Calculated properties

Task: estimate the r²SCAN+rVV10 result for tetragonal MnSiN2 (P-4m2).
Answer: largest atom-resolved magnetic moment 3.57 μB, magnetization 0.00 T and lowest energy among non-FM spin configurations, referenced to FM -610 meV per magnetic atom